Formula & Symmetry & Case & Functional & Remark & Result \\
\hline
polar orthorhombic (Pca21) ZrO$_2$ with Cd on 9.38% of the cation sites and compensating vacancies on 4.69% of the O sites & - & stress-free, one quasi-random Zr29Cd3O61 cell & r²SCAN+rVV10 & the polar phase is strongly distorted & density 6.003 g cm⁻³; effective frequency of the polar phonons 250 cm-1 \\
solid Ni(C6H14PSe2)2 (C6H14PSe2 has SMILES CC(C)P(=[Se])([Se-])C(C)C) & - & molecular crystal, space group P21/c, 2 formula units per primitive cell & rev-vdW-DF2 & - & density 2.007 g cm⁻³; unit-cell length along the unique axis 10.806 Å; lowest zone-center optical phonon frequency 27 cm-1 \\
polar orthorhombic (Pca21) Hf$_{0.5}$Zr$_{0.5}$O$_2$ with Ca on 3.12% of the cation sites and compensating vacancies on 1.56% of the O sites & - & (111) film at -1% biaxial strain, one quasi-random Zr16Hf15CaO63 cell & r²SCAN+rVV10 & - & density 8.076 g cm⁻³; effective frequency of the polar phonons 311 cm-1 \\
m-phase HfO$_2$ with P21/c symmetry & - & clamped to the polar phase's (011) plane at +1% biaxial strain, in its own lowest orientation & r²SCAN+rVV10 & - & density 10.263 g cm⁻³; effective frequency of the polar phonons 329 cm-1 \\
Al–Ce co-doped polar o-phase Hf$_{0.5}$Zr$_{0.5}$O$_2$ (Pca2_1) with Al on 12.5% and Ce on 6.25% of cation sites, compensated by vacancies on 3.12% of O sites & - & stress-free, one quasi-random Hf13Zr13Al4Ce2O62 cell & r²SCAN+rVV10 & - & density 7.624 g cm⁻³; effective frequency of the polar phonons 276 cm-1 \\
Sc$_{20}$Al$_{80}$ with an amorphous structure & - & melt-quenched & DFT (PBEsol) & a learned potential made the glass & density 2.85 g cm⁻³ \\
ZrO$_2$ in the tetragonal P42/nmc structure with In replacing 6.25% of the cations, charge-balanced by vacancies on 1.56% of the O sites & - & clamped to the polar phase's (001) plane at 0% biaxial strain, in its own lowest orientation, one quasi-random Zr30In2O63 cell & r²SCAN+rVV10 & - & density 6.077 g cm⁻³; effective frequency of the polar phonons 200 cm-1 \\
HfO$_2$ in the tetragonal P42/nmc structure with Ca replacing 3.12% of the cations, charge-balanced by vacancies on 1.56% of the O sites & - & clamped to the polar phase's (001) plane at -1% biaxial strain, in its own lowest orientation, one quasi-random Hf31CaO63 cell & r²SCAN+rVV10 & - & density 10.438 g cm⁻³; effective frequency of the polar phonons 162 cm-1 \\
Gd-doped monoclinic Hf$_{0.5}$Zr$_{0.5}$O$_2$ (P21/c) with Gd on 18.8% of cation sites and charge-compensating vacancies on 4.69% of O sites & - & stress-free, one quasi-random Hf13Zr13Gd6O61 cell & r²SCAN+rVV10 & - & density 7.845 g cm⁻³; effective frequency of the polar phonons 331 cm-1 \\
aluminum–titanium co-doped tetragonal HfO$_2$ (P42/nmc), on 12.5% and 6.25% of cation sites respectively, with 3.12% of O sites vacant as compensation & - & stress-free, one quasi-random Hf26Al4Ti2O62 cell & r²SCAN+rVV10 & the tetragonal cell is distorted, and is tetragonal only on average & density 9.338 g cm⁻³; effective frequency of the polar phonons 271 cm-1 \\
ZrAl & Cmcm & antisite disorder, long-range order parameter 0.75, where 1 is ordered and 0 random & DFT (PBEsol) & a cell changed shape, which a film might not allow & density 5.11 g cm⁻³; ΔV/V$_0$ vs. the defect-free crystal with equal site count (uncertainty ≥ 0.5 percentage points) 0.1 % \\
solid Ba(C9H23N3)(C2H12B2N)2 (C9H23N3 has SMILES CN(C)CCN(C)CCN(C)C, C2H12B2N has SMILES [BH3-][N+]([BH3-])(C)C) & - & molecular crystal, space group P21/c, 4 formula units per primitive cell & rev-vdW-DF2 & - & density 1.211 g cm⁻³; unit-cell length along the unique axis 18.646 Å \\